Task: estimate the MACE-MPA-0 (machine-learned potential) result for intermetallic LaZnGaAl2 in Imm2.
Answer: volume 20 Å3/atom